Computed values

At the r2SCAN level, Y substituting for Ba in Ba2SrS3 (space group P-3m1) (1 in 18) (remark: doubtful) shows a substitution energy of 0.66 eV.